First-principles data

Crystal & Symmetry & System & Method & Remark & Result \\
\hline
Mg2Pt4Pd2B & #139 & - & r2SCAN & - & a-axis lattice constant 5.653 Å; length of lattice vector c 8.234 Å; density 13.29 g/cc; mean nearest-neighbour distance 2.243 Å; smallest interatomic separation 2.065 Å \\
Ba2Na2SeSF2 & #74 & - & HSE06 & - & ΔE_mix vs. P4/nmm BaNaSeF and P4/nmm BaNaSF 2.959 meV atom⁻¹ \\
Ba2CaTeO6 & #225 & (110)-oriented surface, 8.9 Å film & MS0 & - & E_vac − E_VBM 5.48 eV \\
MoZnInF6 & #149 & - & r2SCAN & doubtful & CBM effective mass 0.95 m_0 \\
In7Sn2 & #162 & neutral In interstitial, 27-atom cell, In-rich & PET-OMAD-S (machine-learned potential) & - & formation energy E_f 1.33 eV \\
GeBiTe3 & #162 & - & r²SCAN+D3(BJ) & doubtful & CBM effective mass 0.19 m_0 \\
K2AuBr4 & #123 & - & WC & - & DOS within ~0.4 eV of EF 0.311 states/eV per atom \\
La2Sc2Ge2N & #139 & - & r²SCAN+SOC & - & DOS within ~0.2 eV of EF 0.815 states/eV per atom \\
V5Cr3 & #123 & (110)-oriented surface, 8.2 Å film & HSE06 & doubtful: it includes the strain energy of another functional's geometry & γ_surf 2.94 J m⁻² \\
Mg2ScSn3 & - & (100) film, about 9 Å thick ({110} on the underlying tetragonal axes), with Zn for the outermost Mg & HSE06 & - & theoretical band-gap energy 0.00 eV \\
Au6Cu & #123 & neutral Au vacancy (10-fold site), 28-atom cell, Cu-rich & AM05 & doubtful: it includes the strain energy of another functional's geometry & formation energy E_f 1.53 eV \\
La3GaO & #123 & (110)-oriented surface, 10.7 Å film & LDA & - & work function 3.05 eV \\
Ba3FeSn2O9 & #164 & Ba-site Y (site 2 of 2), 1 in 9 & r2SCAN & - & a-axis lattice constant 5.741 Å; length of lattice vector c 7.070 Å; relative change in volume per atom 0.197 % \\
WMoCrC3 & P3m1 & (11-20) surface, 4.3 Å film & PBEsol & - & DOS within ~0.2 eV of EF 0.778 states/eV per atom \\
Y4InSnC2 & #187 & - & r2SCAN & - & DOS within ~0.4 eV of EF 0.459 states/eV per atom \\
Fe2Mn & #164 & - & HSE06 & doubtful & net spin moment 3.26 μ_B/atom \\
MnCu2Ga & #225 & - & PBEsol & without LO-TO splitting & highest optical phonon frequency at Γ 236 cm^-1 \\
Ti8ZnSb2 & #12 & (001)-oriented surface, 19.1 Å film & HISS & doubtful: it includes the strain energy of another functional's geometry & γ_surf 1.66 J m⁻² \\
Hf6Sn2Ge & - & (10-10) film, about 13 Å thick (on the ordered crystal's own axes) & PBEsol & - & a-axis lattice constant 3.772 Å; unit-cell edge length b 7.544 Å; mean nearest-neighbour distance 2.791 Å; thickness between the outermost atoms 11.19 Å \\
Cr23C6 & Fm-3m & Cd substituting for Cr (4-fold site), 1 in 23 & PBEsol & - & DOS within ~0.4 eV of EF 0.871 states/eV per atom \\
Ti6NbBi & Amm2 & - & PET-OMat-S (machine-learned potential) & - & bulk modulus K 106 GPa \\
Hf3PdCu2Zn3 & #189 & - & SevenNet-0 (machine-learned potential) & - & cell volume per atom 16.5 A^3/atom \\
VIr6Rh & P4/mmm & neutral V-on-Ir antisite (next to 8 Ir, 2 Rh and 2 V), 32-atom cell, from the pure elements & PBEsol & - & formation energy E_f -1.04 eV \\
SrMgZn & #129 & (101)-oriented surface, 7.9 Å film & r2SCAN & - & work function 3.38 eV \\